{"compound": "TaC (tantalum(IV) carbide)", "space_group": "No. 225", "system": "vacancy-assisted iron migration, substitutional on the Ta site, paired with V_Ta", "method": "PBEsol on r2SCAN geometries", "magnetic moment of Fe (in the lowest state) [μB]": 1.97}
{"compound": "Re (rhenium)", "space_group": "No. 194", "system": "vacancy-assisted iron migration, substitutional on the Re site, paired with V_Re", "method": "PBEsol on r2SCAN geometries", "magnetic moment of Fe (at the transition state) [μB]": 0}
{"compound": "WC (tungsten monocarbide)", "space_group": "No. 187", "system": "vacancy-assisted iron migration, substitutional on the W site, paired with V_W", "method": "optB86b-vdW on r2SCAN geometries", "magnetic moment of Fe (at the transition state) [μB]": 0}
{"compound": "ZrN (zirconium(III) nitride)", "space_group": "No. 225", "system": "Fe_Zr at the (111) CTB with a cation twin plane", "method": "r2SCAN", "magnetic moment of Fe (on the site nearest the fault plane) [μB]": 3.19, "magnetic moment of Fe (far from the fault) [μB]": 3.21}
{"compound": "V2N", "space_group": "P-31m", "system": "Fe on V's site", "method": "optB86b-vdW on r2SCAN geometries", "magnetic moment of Fe [μB]": 1.74}
{"compound": "Mo2C", "space_group": "Pbcn", "system": "Fe migration by the interstitial mechanism, axes a < c < b", "method": "optB86b-vdW on r2SCAN geometries", "magnetic moment of Fe (in the lowest state) [μB]": 0.3}
{"compound": "Ti₅Si₃ (pentatitanium trisilicide)", "space_group": "No. 193", "system": "Fe_Ti defect, lowest-energy inequivalent site", "method": "optB86b-vdW on r2SCAN geometries", "magnetic moment of Fe [μB]": 0.86}